compound, space group, case, method, remark, result
tetragonal Ba2AlTaO6, "P4/mmm, #123", (001) plane strained biaxially by +2%, r²SCAN, doubtful, mean electron mass 0.47 m_e
Sn3Pb2Si, P3m1, -, MACE-MPA-0 (machine-learned potential), -, elastic constant C44 8.91 GPa; Poisson's ratio (Hill average) 0.366; longitudinal speed of sound in a polycrystal 2.818 km/s; transverse speed of sound in a polycrystal 1.296 km/s; elastic Debye temperature 132.9 K